First-principles data

When the F_O defect (site 2 of 6) in monoclinic MgCdZn6O8 in Cm (1 of 16 replaced) is calculated with r2SCAN, the substitution energy is 0.03 eV.

When Ag substituting for Mn (next to 4 Fe and 4 Mn) in Mn3Fe3Co2 in P-4m2 (1 in 12) is calculated with PBEsol (remark: doubtful), the substitution energy is 1.58 eV.

When the In_Cu defect in tetragonal CuTi2S4 in I4_1/amd (1 of 4 replaced) is calculated with r2SCAN (remark: doubtful: it includes the strain energy of another functional's geometry), the substitution energy is 0.54 eV.

We ran PBE+D3(BJ) on the Sb_S defect (next to 2 Pt and 1 Ta) in monoclinic TaPt3S2Se6 in Pm (1 of 6 replaced) (remark: doubtful) and found that its substitution energy is 0.87 eV.

When the F_O defect in scheelite-type HfGeO4 (1 of 16 replaced) is calculated with PBE (remark: doubtful: it includes the strain energy of another functional's geometry), the substitution energy is 0.92 eV.

When the Cu_Ni defect in tetragonal Ni2B in I4/mcm (1 of 16 replaced) is calculated with PBE, the substitution energy is 0.57 eV.

When the Ca_Ba defect (12-fold site) in trigonal Ba3SrNb2O9 in P-3m1 (1 of 6 replaced) is calculated with PET-OMat-S (machine-learned potential), the substitution energy is 0.89 eV.

When Cd substituting for Sc in ScIn3O6 in R3 (1 in 4) is calculated with PBEsol, the substitution energy is 7.89 eV.

We ran PET-OMat-S+D3(BJ) (machine-learned potential) on the Mn_Cu defect (site 1 of 2) in tetragonal Cu2InGaS4 in I-4 (1 of 8 replaced) and found that its substitution energy is 0.05 eV.

We ran PET-OMat-S (machine-learned potential) on the As_P defect (next to 4 Mo and 2 Ti) in orthorhombic TiMoP2 in Imm2 (1 of 18 replaced) and found that its substitution energy is 0.70 eV.

When the Ga_Sc defect in orthorhombic perovskite ScAlO3 (1 of 8 replaced) is calculated with PBEsol, the substitution energy is 4.76 eV.

When the Nb_Ti defect in tetragonal TiWAl6 in P4/mmm (1 of 4 replaced) is calculated with PBE, the substitution energy is -0.01 eV.